| formula | symmetry | case | theory | remark | result |
|---|---|---|---|---|---|
| orthorhombic (Pca2_1) HfO2(001) ferroelectric capacitor with Mo(110) electrodes at zero bias | - | 8 cation planes thick, bcc Mo strained to fit the film, abrupt single-domain model, polarization counted from cubic fluorite, with 1/2 N added for each outermost cation at its top interface, polarized toward the top interface | PBEsol on r2SCAN+rVV10 geometries | not checked against measurements; includes any change in the interface's reconstruction | energy relative to the stoichiometric interface (N2 reference at 0 K, uncorrected) -2.11 eV per N added |
| bare (001) surface of monoclinic HfO2 | - | surface O atom (bonded to 2 Hf, and to Si of the adsorbate; 0.1 Å above the adsorbate-free surface's top heavy atom) beside reacted Si(OEt)4 (split into C6H15O3Si (on Hf and O) and C2H5O (on Hf)), coverage = 0.95/nm2 | HSE06 ΔSCF on r2SCAN+rVV10 geometries | its lab check passed, but had no case like this; the surface is metastable, as it has a lower form; other products may be lower | E_B(O 1s) (adsorbate-free surface E_vac = 0, calibrated to one experimental line) 537.35 eV; ΔE_B(O 1s) relative to the substrate line 1.31 eV |
| Si0.5Ge0.5(100), with OH on each dimer's Si and H on its Ge, on alternate sides of the row | - | F atom (bonded to Si of the surface; F-surface Si 1.59 Å) of reacted ClF3 (split into Cl (on Si) and 3 × F (on Si)), coverage 0.82 per nm² | HSE06 ΔSCF on r2SCAN+rVV10 geometries | not checked against measurements; one random arrangement of the alloy; other products may be lower | core-level F 1s binding-energy shift relative to F bonded to Cl in gaseous ClF3, a mean over 3 such atoms -2.34 eV |
| adsorbed bismuth cluster of 4 atoms on clean TiC(100) | - | lowest-energy isomer identified, without surface reaction | r2SCAN+rVV10 | this method missed its lab check | E_b = [n E_adatom/slab − E_cluster/slab − (n − 1) E_slab]/n 0.57 eV; dissociation energy for loss of one atom as an isolated adatom 0.67 eV; binding energy per atom relative to free atoms (positive = bound) 2.84 eV; energy to split into supported clusters of 2 and 2 atoms 0.11 eV |
| the aqueous cleavage of the In-As bond of In(OH)2(H2O)-AsH2 (a cluster model of InAs) by acid hydrolysis with H3O⁺ | - | 3 further explicit waters, etchant at 1 mol/L, hydrolysis | ωB97M-V/SMD//B3LYP-D4 | this method missed its lab check; the change with temperature is unreliable; the metal has fewer neighbors than in many solids, so may react far more easily than its film; the metal may hold too few waters; ωB97M-V's barriers on metals are below measured ones | log10 of the pseudo-first-order Eyring rate constant per bond in s⁻¹ at 80 °C and 1 mol/L etchant -2.1; log10 of the pseudo-first-order Eyring rate constant per bond in s⁻¹ at 160 °C and 1 mol/L etchant 0.7 |
| interstitial Be in amorphous ZrB2 | - | starting positions at the largest voids, after relaxation, mean over sites | r2SCAN meta-GGA | this method missed its lab check; a learned potential made the glass; single hops understate the barrier to diffusion | migration barrier of the lowest-energy single hop, relative to its starting site 1.50 eV; E_sol at the saddle point of the easiest hop, referenced to bulk Be 1.23 eV |
| wurtzite AlN | P63mc | Zr on Al's site, charge 0, spin 1/2, about Cs symmetry, nucleus: N with 3 Al at 1.85 to 1.87 Å and 1 Zr at 2.13 Å, 2.13 Å from the atom with the most spin | HSE06 hybrid DFT | the sign means little, as η is near 1 | ¹⁴N quadrupole coupling constant e²qQ/h 0.58 MHz; nuclear quadrupole coupling asymmetry η 0.97 |
| (101)-oriented α-cristobalite SiO2 with a single-silanol surface concentration of 4.9 × 10¹⁴ cm⁻² | - | F atom (in a molecule with no bond to the surface; bonded to I; F-I 1.83 Å) of intact adsorbed IF5, coverage = 0.61/nm2 | r2SCAN on r2SCAN+rVV10 geometries | less sure, as electrons probably drifted into a level that the hole pulls down | Bader charge of F with the core hole (hole charge included) 0.07 e; gain in QTAIM electron population of the adsorbate due to the core hole (exaggerates the charge transfer) 0.14 |
| hexagonal gallium mononitride | - | Ir replacing Ga, charge -1, spin 3/2, about C3v symmetry, nucleus: Ga with 4 N at 1.93 to 1.95 Å, 6.38 Å from the atom with the most spin, mean of 6 alike | DD-PBE0 on HSE06 geometries | - | Voronoi atomic spin population ρ 0.001 electrons |
| glassy GeSe | - | one N2 molecule, at one cell's bottleneck, in a ring of 9 Ge and 6 Se atoms, centred 2.09 Å from the nearest atom of the undisturbed glass, closest contact N to Ge 2.50 Å | r2SCAN+rVV10 | a learned potential made the glass; a lower path may be missing; the top is approximate, as no saddle converged | hopping distance for the barrier crossing 5.7 Å; largest net host-atom displacement for the hop across the barrier 1.6 Å; barrier height of that single hop above the higher of its two minima, at coarser numerical settings 0.63 eV; hopping barrier for that one jump from its deeper minimum, using coarser settings 0.94 eV |
| single Ir adatom at a close-packed step on vicinal Ag(100) | - | - | RPBE | the same calculation in r2SCAN+rVV10 missed its lab check on barriers; the adatom is metastable, as it's lower once it enters or rearranges the surface | E_d on the upper terrace (hop mechanism) 1.082 eV; E_d for hopping along the lower side of the step edge 0.615 eV; downhill hopping barrier across the step, from the upper edge 1.247 eV; excess energy of the hop-down transition state over the terrace-hop transition state 0.197 eV; descent saddle-point energy for the exchange mechanism, relative to the upper-edge adsorption site 0.229 eV; Ehrlich–Schwöbel barrier via atomic exchange (saddle-point energy at the step minus that on the terrace) -0.822 eV |
| oxygen vacancy (V_O) in the vicinity of the β-Ga2O3(-201)/amorphous Al2O3 interface | - | at a depth of 0.7 Å in amorphous Al2O3 from interface 2 | HSE06 hybrid DFT | one site in one model; a metastable level; this method missed its lab check | ε(+1/0) − E_VBM(β-Ga2O3) 3.69 eV |
| zinc-blende GaAs | F-43m | Te on As's site next to a vacancy of Ga, charge 0, spin 1, about C3v symmetry, nucleus: Ga with 4 As at 2.45 to 2.46 Å, 4.82 Å from the atom with the most spin, mean of 6 alike | HSE06 hybrid DFT | the ground state is unsure; probably depends on the cell's size; the isotropic part lacks core polarization | ⁶⁹Ga principal hyperfine coupling constant (smallest in magnitude) -5.61 MHz; ⁶⁹Ga A-tensor eigenvalue of intermediate magnitude -5.87 MHz; ⁶⁹Ga principal hyperfine coupling constant (largest in magnitude) -6.12 MHz |
| Si | Fd-3m | O on Si's site at the Frank partial of interstitial type, Burgers vector 1/3⟨111⟩, line along ⟨110⟩, fault plane (111), core structure: 5/7 ring, with every atom fourfold, one defect per 15.4 Å of line | dielectric-dependent r2SCAN hybrid on r2SCAN geometries | the same calculation in r2SCAN missed its lab check | defect–dislocation interaction energy at defect charge q = 0, with attraction counted as positive 2.23 eV |
| the aqueous conversion of [ReO3(C4H5O6)(H2O)] (distorted octahedral, singlet, ligand bound by 1 alcohol O and 1 carboxyl O, protonated at alcohol O and carboxyl O ×2) to [ReO3(C4H5O6)] (trigonal bipyramidal, singlet, ligand bound by 1 alcohol O and 1 alcohol OH, protonated at carboxyl O ×2 and coordinated alcohol O) | - | balanced by liquid water; ligand, in any protonation state: L-tartrate | LC-ωPBE-D3(BJ)/SMD//B3LYP-D4 with no outer waters | not checked against measurements | standard-state Gibbs free energy change (25 °C) -10.3 kJ/mol |
| amorphous In-Ga-Zn oxide (In:Ga:Zn = 1:4:1) | - | O atom (bonded to 3 In and 1 Ga; 3.48 Å from the defect) at an O vacancy holding one H (charge -1; as H on metal; the missing O was bonded to 1 In, 2 Ga and 1 Zn; nearest metals Zn at 2.1 Å, In at 2.2 Å, Ga at 2.2 Å, Ga at 2.8 Å and Zn at 3.1 Å) | r2SCAN meta-GGA | not checked against measurements; a learned potential made the glass; it may ionize in a larger cell; metals trap two of the electrons, and in HSE06 such forms are almost never as stable as charge +1; without the cell's charged background, about 0.2 eV higher per unit of positive charge; with the core hole its sign may differ | initial-state O 1s core-level binding energy shift relative to the O average in the defect-free film -0.39 eV; ΔE_B(O 1s, initial state) with respect to the same site in the defect-free cell -0.37 eV |